Simulation summary

r²SCAN gives an isolated sheet of CdPSe3 (+1% biaxial strain in its plane) (remark: doubtful) an E_vac − E_CBM of 4.3 eV.

PBE+D4 predicts that an isolated sheet of Sb2Te3 (+1% biaxial strain in its plane) has an E_vac − E_CBM of 4.3 eV.